Relaxed structures from a DFT study of C on Ga's site at the As core of the perfect 60° dislocation in GaAs (F-43m)

They can include metastable forms and reference structures, such as a clean host or a free molecule. Learned potentials proposed many of the starting structures, and made any amorphous part.

The defect in the dipole's cell (As288CGa287, charge -1), relaxed in r2SCAN:
576
Lattice="18.9511 -19.7375 -0.8986 22.6495 19.7375 0.508 0 0 16.0337" pbc="T T T"
As 24.826 -0.434 -0.219
As 23.02 -3.71 0.034
Ga 18.32 -2.884 0.031
Ga 25.324 -2.873 0.026
As 20.648 -16.862 0.202
Ga 23.031 -16.03 0.191
As 23.193 -13.562 0.229
Ga 25.559 -12.776 0.238
As 25.611 -10.282 0.23
Ga 20.931 -9.451 0.228
As 20.876 -6.991 0.181
As 27.963 -6.932 0.211
Ga 23.183 -6.174 0.154
As 16.09 -3.751 0.185
As 30.34 -3.44 0.193
As 11.652 -0.254 0.187
Ga 16.126 -16.032 0.263
As 16.278 -13.577 0.325
Ga 18.583 -12.736 0.264
As 18.625 -10.281 0.274
Ga 27.96 -9.456 0.267
Ga 16.271 -6.181 0.251
Ga 30.302 -6.001 0.273
Ga 14.071 -9.464 0.389
As 14.015 -7.045 0.401
Ga 11.78 -2.778 0.402
As 11.788 -10.277 0.511
Ga 32.878 -2.741 0.492
Ga 9.527 -6.24 0.623
As 7.214 -6.988 0.717
As 9.583 -3.832 0.724
As 40.428 -0.438 0.658
As 33.505 -0.318 0.734
Ga 35.916 0.447 0.689
As 36.463 2.872 0.834
Ga 5.194 -2.855 0.854
As 5.769 -0.45 1.032
Ga 8.227 0.284 0.951
Ga 1.201 0.439 1.04
Ga 32.14 3.976 1.006
Ga 34.447 7.055 0.959
As 8.817 2.713 1.1
As 29.904 3.115 1.142
As 32.134 6.365 1.057
Ga 11.373 3.251 1.195
As 11.333 5.89 1.202
Ga 27.573 7.099 1.237
Ga 29.842 10.333 1.16
As 25.325 6.2 1.349
Ga 13.637 6.878 1.312
As 13.655 9.413 1.267
As 27.547 9.524 1.253
Ga 15.996 10.252 1.343
Ga 22.973 10.279 1.345
Ga 25.34 13.592 1.332
Ga 25.449 3.751 1.411
As 18.398 6.126 1.402
Ga 20.702 6.97 1.397
As 20.668 9.434 1.371
As 16.062 12.746 1.35
As 23.033 12.736 1.374
Ga 18.422 13.549 1.392
As 25.52 16.042 1.408
As 16.256 2.757 1.466
As 23.217 2.862 1.503
Ga 18.539 3.653 1.488
As 18.622 16.016 1.454
Ga 20.998 16.861 1.46
As 14.541 -0.727 1.565
Ga 23.622 0.42 1.743
As 21.37 -0.443 1.771
As 28.277 -0.358 1.778
Ga 16.681 0.291 1.763
Ga 21.798 -2.884 2.011
As 19.525 -3.719 2.056
As 26.609 -3.661 2.073
Ga 28.952 -2.773 2.126
Ga 30.27 0.908 2.065
Ga 19.54 -16.021 2.214
Ga 22.044 -12.735 2.235
As 22.095 -10.269 2.233
Ga 24.427 -9.457 2.224
As 24.392 -6.98 2.172
Ga 19.702 -6.17 2.182
Ga 26.72 -6.143 2.19
As 17.202 -16.881 2.254
As 19.712 -13.562 2.261
Ga 15.184 -12.721 2.344
As 29.127 -10.357 2.277
Ga 17.488 -9.456 2.287
As 17.426 -7.015 2.255
As 31.477 -6.901 2.305
Ga 15.043 -2.955 2.276
As 15.201 -10.287 2.377
Ga 12.873 -6.227 2.414
Ga 33.853 -6.131 2.449
As 12.799 -3.818 2.388
Ga 10.641 -9.494 2.532
As 34.015 -3.642 2.502
As 10.62 -7.095 2.592
Ga 36.452 -2.865 2.564
Ga 6.092 -6.19 2.744
As 36.97 -0.432 2.682
Ga 39.354 0.422 2.67
As 6.189 -3.762 2.837
Ga 8.495 -3.064 2.771
Ga 32.572 0.733 2.781
Ga 35.465 3.796 2.858
As 35.542 6.218 2.94
As 9.122 -0.71 3.033
As 2.296 -0.417 3.026
Ga 4.693 0.424 3.034
As 33.174 3.09 2.977
As 5.215 2.857 3.086
Ga 7.667 3.605 3.104
As 7.768 6.098 3.142
Ga 30.999 7.129 3.083
As 30.971 9.531 3.141
Ga 28.761 3.911 3.163
As 28.722 6.32 3.223
Ga 10.162 6.83 3.187
Ga 12.488 10.298 3.248
As 12.7 2.619 3.272
As 14.879 6.097 3.341
As 24.119 9.46 3.341
Ga 26.402 10.316 3.271
As 26.441 12.75 3.319
Ga 13.259 0.135 3.397
As 26.6 2.916 3.421
Ga 14.989 3.605 3.399
As 21.884 6.158 3.407
Ga 17.201 6.949 3.39
Ga 24.162 7.01 3.356
As 17.179 9.431 3.356
Ga 19.507 10.257 3.375
As 19.574 12.725 3.393
Ga 21.905 13.563 3.387
Ga 24.445 16.89 3.426
As 19.77 2.845 3.521
Ga 22.039 3.7 3.491
As 22.105 16.022 3.451
Ga 27.046 0.499 3.73
As 17.951 -0.465 3.794
As 24.829 -0.435 3.793
Ga 20.19 0.402 3.753
As 23.024 -3.711 4.044
Ga 25.327 -2.873 4.036
Ga 18.373 -2.894 4.065
As 20.65 -16.858 4.208
Ga 23.034 -16.03 4.194
As 23.194 -13.561 4.235
Ga 25.562 -12.774 4.243
As 25.61 -10.281 4.235
Ga 20.931 -9.452 4.238
As 20.879 -6.993 4.192
As 27.962 -6.935 4.214
Ga 23.185 -6.174 4.164
As 16.169 -3.823 4.238
As 30.338 -3.44 4.2
Ga 16.124 -16.031 4.27
As 16.277 -13.577 4.333
Ga 18.583 -12.738 4.274
As 18.626 -10.284 4.288
Ga 27.961 -9.462 4.264
Ga 16.296 -6.241 4.291
Ga 30.301 -6.002 4.278
Ga 14.069 -9.467 4.396
As 14.016 -7.047 4.401
Ga 11.676 -3.032 4.411
As 11.202 -0.649 4.366
As 11.785 -10.276 4.514
Ga 32.877 -2.741 4.5
Ga 9.483 -6.354 4.626
As 7.17 -7.041 4.727
As 9.487 -3.975 4.739
As 40.436 -0.436 4.66
As 33.501 -0.317 4.741
Ga 35.912 0.447 4.696
As 36.461 2.871 4.841
Ga 5.191 -2.855 4.865
As 5.746 -0.442 5.048
Ga 8.185 0.332 5.016
Ga 1.214 0.441 5.034
Ga 32.139 3.975 5.013
Ga 34.445 7.055 4.965
As 8.84 2.745 5.116
As 29.904 3.113 5.149
As 32.133 6.365 5.064
Ga 11.384 3.413 5.222
As 11.327 5.973 5.232
Ga 27.564 7.081 5.245
Ga 29.819 10.291 5.169
Ga 13.656 6.905 5.319
As 13.66 9.432 5.275
As 27.527 9.501 5.261
Ga 25.341 13.592 5.339
Ga 25.445 3.745 5.419
As 18.406 6.143 5.41
As 25.315 6.19 5.357
Ga 20.71 6.978 5.406
As 20.672 9.441 5.379
Ga 16.002 10.263 5.35
Ga 22.977 10.282 5.353
As 23.035 12.739 5.381
As 16.066 12.754 5.358
Ga 18.426 13.554 5.399
As 25.518 16.043 5.414
As 16.256 2.816 5.462
As 23.213 2.857 5.512
Ga 18.554 3.674 5.495
As 18.625 16.02 5.46
Ga 21.001 16.864 5.464
As 14.47 -0.571 5.609
Ga 16.69 0.367 5.722
As 21.387 -0.447 5.798
As 28.274 -0.358 5.791
Ga 23.635 0.419 5.762
Ga 21.817 -2.887 6.032
As 19.548 -3.724 6.088
As 26.609 -3.662 6.084
Ga 28.952 -2.774 6.136
Ga 30.268 0.908 6.079
Ga 19.538 -16.018 6.22
Ga 22.043 -12.733 6.242
As 22.094 -10.267 6.244
Ga 24.427 -9.455 6.233
As 24.392 -6.978 6.183
Ga 19.711 -6.177 6.199
Ga 26.721 -6.145 6.198
Ga 14.952 -2.941 6.163
As 17.201 -16.88 6.26
As 19.71 -13.558 6.273
As 29.123 -10.329 6.29
Ga 17.494 -9.472 6.311
As 17.44 -7.036 6.294
As 31.479 -6.893 6.314
Ga 15.183 -12.722 6.353
As 15.201 -10.29 6.386
Ga 12.879 -6.264 6.43
As 12.757 -3.856 6.416
Ga 10.642 -9.513 6.545
Ga 33.856 -6.126 6.458
As 34.017 -3.639 6.51
As 10.618 -7.117 6.604
Ga 36.454 -2.862 6.571
As 36.971 -0.43 6.687
Ga 39.355 0.423 6.672
Ga 6.081 -6.202 6.755
As 6.17 -3.772 6.85
Ga 8.476 -3.09 6.782
Ga 32.573 0.733 6.791
Ga 35.464 3.796 6.866
As 35.54 6.218 6.948
As 2.283 -0.415 7.033
Ga 4.669 0.431 7.047
As 33.173 3.089 6.986
As 9.072 -0.723 7.064
As 5.211 2.861 7.093
Ga 7.664 3.614 7.117
Ga 30.998 7.121 7.093
Ga 28.761 3.906 7.171
As 7.764 6.107 7.152
As 28.719 6.313 7.232
Ga 10.147 6.876 7.213
As 30.967 9.521 7.15
As 12.674 2.692 7.287
Ga 12.491 10.31 7.258
Ga 26.397 10.309 7.281
As 26.431 12.744 7.329
As 26.6 2.913 7.429
Ga 14.991 3.625 7.417
As 14.881 6.114 7.352
As 21.883 6.158 7.416
Ga 17.206 6.96 7.398
Ga 24.161 7.007 7.365
As 17.182 9.439 7.364
As 24.115 9.457 7.351
Ga 19.51 10.261 7.383
As 19.575 12.728 7.4
Ga 21.905 13.564 7.395
Ga 24.441 16.89 7.432
Ga 13.164 0.222 7.474
As 19.766 2.852 7.53
Ga 22.038 3.7 7.499
As 22.103 16.023 7.457
Ga 27.044 0.496 7.746
As 17.907 -0.448 7.784
As 24.825 -0.437 7.814
Ga 20.164 0.405 7.753
As 23.025 -3.71 8.067
Ga 18.343 -2.88 8.06
Ga 25.33 -2.875 8.052
As 20.644 -16.86 8.212
Ga 23.024 -16.026 8.199
As 23.192 -13.559 8.242
As 25.61 -10.276 8.244
As 20.877 -6.99 8.214
As 27.963 -6.927 8.225
Ga 23.186 -6.175 8.179
As 16.108 -3.75 8.188
As 30.342 -3.439 8.21
Ga 16.126 -16.03 8.281
As 16.277 -13.575 8.345
Ga 25.558 -12.767 8.252
Ga 18.583 -12.736 8.293
As 18.625 -10.279 8.316
Ga 20.931 -9.451 8.253
Ga 27.958 -9.448 8.279
Ga 16.273 -6.188 8.284
Ga 30.305 -5.999 8.29
Ga 14.073 -9.474 8.408
As 14.016 -7.055 8.42
Ga 11.65 -3.019 8.435
As 11.137 -0.645 8.409
As 11.788 -10.283 8.527
Ga 32.88 -2.74 8.51
Ga 9.478 -6.363 8.633
As 7.165 -7.047 8.736
As 40.425 -0.436 8.666
Ga 35.918 0.449 8.706
As 9.472 -3.983 8.752
As 33.506 -0.316 8.751
Ga 5.174 -2.858 8.878
As 36.462 2.874 8.851
Ga 1.196 0.441 9.039
Ga 32.14 3.974 9.023
Ga 34.447 7.05 8.976
As 5.709 -0.442 9.06
Ga 8.14 0.323 9.051
As 8.821 2.74 9.127
As 32.134 6.362 9.074
As 29.904 3.113 9.159
Ga 11.355 3.45 9.237
As 11.314 6.001 9.243
Ga 29.817 10.285 9.177
Ga 13.651 6.917 9.329
Ga 27.562 7.077 9.254
As 13.659 9.441 9.285
As 27.524 9.497 9.27
Ga 25.335 13.589 9.35
Ga 25.446 3.741 9.427
As 18.405 6.149 9.418
As 25.314 6.187 9.367
Ga 20.711 6.979 9.416
As 20.67 9.442 9.388
Ga 16.004 10.267 9.36
Ga 22.974 10.281 9.363
As 23.03 12.737 9.391
As 16.066 12.757 9.367
Ga 18.427 13.555 9.408
As 25.505 16.04 9.424
As 16.249 2.831 9.475
As 23.213 2.856 9.519
Ga 18.549 3.682 9.505
As 18.624 16.02 9.468
Ga 21.001 16.863 9.472
As 14.439 -0.532 9.633
Ga 16.669 0.384 9.735
As 21.341 -0.44 9.815
As 28.281 -0.359 9.799
Ga 23.605 0.416 9.773
Ga 21.789 -2.879 10.039
As 19.509 -3.705 10.096
As 26.614 -3.662 10.095
Ga 28.957 -2.775 10.146
Ga 30.273 0.908 10.085
Ga 19.542 -16.026 10.231
Ga 24.43 -9.458 10.244
As 24.397 -6.982 10.193
Ga 19.693 -6.16 10.209
Ga 26.724 -6.145 10.21
Ga 14.935 -2.905 10.168
As 17.203 -16.882 10.27
As 19.715 -13.568 10.281
Ga 22.046 -12.738 10.253
As 22.099 -10.272 10.253
As 29.12 -10.325 10.302
Ga 17.478 -9.428 10.324
As 17.404 -6.971 10.31
As 31.48 -6.895 10.325
Ga 15.185 -12.718 10.365
As 15.2 -10.282 10.403
Ga 12.871 -6.254 10.438
As 12.752 -3.845 10.421
Ga 33.857 -6.128 10.469
As 34.018 -3.64 10.52
Ga 10.643 -9.511 10.555
As 10.615 -7.115 10.613
Ga 36.456 -2.864 10.581
As 36.974 -0.432 10.698
Ga 39.359 0.421 10.686
Ga 6.075 -6.207 10.765
Ga 8.453 -3.097 10.795
Ga 32.576 0.734 10.8
As 6.151 -3.78 10.86
Ga 35.466 3.798 10.878
As 2.255 -0.415 11.039
Ga 4.625 0.44 11.049
As 33.175 3.092 10.997
As 35.542 6.222 10.961
As 8.992 -0.729 11.096
As 5.193 2.865 11.096
Ga 7.639 3.618 11.12
Ga 30.999 7.122 11.102
Ga 28.761 3.907 11.181
As 7.757 6.11 11.159
As 28.72 6.315 11.241
Ga 10.138 6.882 11.232
As 30.968 9.522 11.159
As 12.644 2.726 11.282
Ga 12.49 10.306 11.273
Ga 26.394 10.306 11.29
As 26.426 12.74 11.338
As 26.599 2.913 11.438
Ga 14.973 3.638 11.423
As 14.876 6.123 11.36
As 21.881 6.156 11.426
Ga 17.205 6.961 11.409
Ga 24.159 7.005 11.375
As 17.18 9.44 11.374
As 24.113 9.454 11.36
Ga 19.509 10.261 11.393
As 19.573 12.727 11.411
Ga 21.903 13.563 11.406
Ga 24.437 16.887 11.446
Ga 13.115 0.276 11.498
As 19.768 2.856 11.533
Ga 22.041 3.698 11.506
As 22.099 16.021 11.469
Ga 27.045 0.497 11.747
As 17.819 -0.426 11.834
As 24.827 -0.437 11.81
Ga 20.106 0.407 11.782
As 23.02 -3.711 12.063
Ga 18.31 -2.855 12.076
Ga 25.325 -2.875 12.054
As 20.647 -16.864 12.227
Ga 23.029 -16.032 12.217
As 20.878 -6.991 12.21
As 27.964 -6.93 12.238
Ga 23.185 -6.175 12.181
As 30.343 -3.44 12.22
Ga 16.127 -16.033 12.289
As 23.194 -13.564 12.255
Ga 25.56 -12.773 12.266
Ga 18.584 -12.738 12.291
As 18.627 -10.281 12.304
As 25.612 -10.281 12.256
Ga 20.932 -9.451 12.256
Ga 27.96 -9.453 12.295
Ga 16.239 -6.109 12.318
Ga 30.305 -6.001 12.3
As 16.044 -3.638 12.254
As 16.279 -13.578 12.352
Ga 14.072 -9.456 12.422
As 14.006 -7.031 12.436
Ga 11.632 -2.99 12.425
As 11.077 -0.625 12.386
As 11.788 -10.269 12.542
Ga 32.881 -2.741 12.519
Ga 9.482 -6.351 12.644
As 7.169 -7.042 12.744
As 40.43 -0.439 12.682
Ga 35.918 0.447 12.715
As 9.468 -3.974 12.761
As 33.507 -0.317 12.76
Ga 5.173 -2.858 12.895
As 36.464 2.872 12.86
Ga 32.141 3.979 13.033
Ga 34.448 7.061 12.988
As 5.648 -0.435 13.056
Ga 8.052 0.294 13.103
Ga 1.204 0.438 13.063
As 8.779 2.72 13.113
As 32.135 6.369 13.085
As 29.905 3.118 13.169
Ga 11.299 3.424 13.236
Ga 29.819 10.291 13.185
As 11.305 5.984 13.253
Ga 13.641 6.895 13.345
Ga 27.563 7.081 13.263
As 13.656 9.425 13.299
As 27.527 9.5 13.278
Ga 25.445 3.743 13.436
As 18.406 6.15 13.428
As 25.316 6.189 13.375
Ga 20.71 6.982 13.426
As 20.671 9.442 13.398
Ga 15.998 10.256 13.373
Ga 22.976 10.282 13.373
As 16.064 12.749 13.378
As 23.031 12.737 13.401
Ga 18.424 13.551 13.419
Ga 25.336 13.59 13.361
As 25.505 16.039 13.437
As 16.273 2.849 13.463
As 23.212 2.858 13.529
Ga 18.57 3.688 13.51
As 18.623 16.017 13.479
Ga 21 16.861 13.485
As 21.363 -0.445 13.798
As 28.279 -0.357 13.804
As 14.146 -0.307 13.814
Ga 16.541 0.406 13.811
Ga 23.617 0.419 13.767
Ga 21.792 -2.885 14.036
As 19.517 -3.714 14.083
As 26.61 -3.661 14.1
Ga 30.271 0.91 14.092
Ga 19.541 -16.023 14.241
As 24.394 -6.981 14.199
Ga 19.699 -6.166 14.205
Ga 26.722 -6.144 14.218
Ga 28.953 -2.773 14.152
As 17.203 -16.882 14.28
As 19.713 -13.564 14.286
Ga 22.045 -12.736 14.261
As 22.097 -10.27 14.259
As 29.123 -10.339 14.316
Ga 24.429 -9.458 14.252
Ga 17.485 -9.447 14.31
As 17.419 -7.001 14.279
As 31.479 -6.898 14.334
Ga 14.854 -2.774 14.284
Ga 15.185 -12.721 14.37
As 15.201 -10.286 14.405
As 12.722 -3.812 14.428
Ga 12.87 -6.229 14.458
Ga 33.855 -6.13 14.477
As 34.017 -3.642 14.529
Ga 10.643 -9.49 14.57
As 10.617 -7.09 14.63
Ga 36.454 -2.865 14.59
As 36.973 -0.432 14.707
Ga 39.357 0.421 14.696
Ga 6.094 -6.182 14.772
Ga 8.499 -2.993 14.796
Ga 32.574 0.734 14.807
As 6.203 -3.755 14.865
Ga 35.466 3.796 14.884
As 9.206 -0.67 15.001
As 33.175 3.09 15.004
As 35.542 6.219 14.967
As 2.27 -0.419 15.065
Ga 4.653 0.429 15.09
C 12.869 0.543 15.051
As 5.206 2.858 15.116
Ga 7.659 3.609 15.126
Ga 31.001 7.131 15.112
As 12.676 2.479 15.173
Ga 28.762 3.913 15.19
As 7.764 6.102 15.173
As 28.723 6.322 15.25
As 30.972 9.534 15.169
Ga 10.15 6.86 15.251
Ga 12.488 10.302 15.282
Ga 26.403 10.317 15.3
As 26.443 12.752 15.347
As 26.601 2.917 15.447
Ga 14.997 3.53 15.436
As 14.849 6.044 15.372
As 21.885 6.158 15.434
Ga 17.18 6.921 15.419
Ga 24.163 7.01 15.384
As 17.168 9.411 15.384
As 24.121 9.46 15.369
Ga 19.498 10.246 15.402
As 19.568 12.716 15.42
Ga 21.899 13.558 15.415
As 19.769 2.85 15.544
Ga 22.038 3.7 15.518
As 22.098 16.017 15.48
Ga 24.437 16.886 15.459
As 17.895 -0.448 15.794
Ga 20.15 0.402 15.755
Ga 27.045 0.499 15.754
